DFT results

Ir(111) with adsorbed IrI was studied in rev-vdW-DF2, where its nearest-neighbor distance from adsorbate Ir to surface Ir equals 2.46 Å and its d(Ir–I) in the adsorbate equals 2.51 Å.